bixbyite indium sesquioxide in #206, hydrogen in an interstitial position adjacent to a nitrogen dopant on an oxygen site (Hᵢ–N_O), charge +1, spin 1/2, about C1 symmetry, nucleus: In with 5 O at 2.15 to 2.23 Å and 1 N at 2.19 Å, 2.19 Å from the atom with the most spin; HSE06 (remark: this charge is never the stable one; the sign means little, as η is near 1); quadrupole coupling eQVzz/h of ¹¹⁵In 122 MHz; field-gradient asymmetry η 0.94
indium gallium zinc oxide in #10, manganese dopant on a gallium site (Mn_Ga), Ga and Zn ordered in rows, charge 0, spin 2, about Cs symmetry, nucleus: In with 6 O at 2.14 to 2.25 Å, 3.63 Å from the atom with the most spin, mean of 2 alike; PBEsol on HSE06 geometries (remark: the sign means little, as η is near 1); quadrupole coupling eQVzz/h of ¹¹⁵In -153 MHz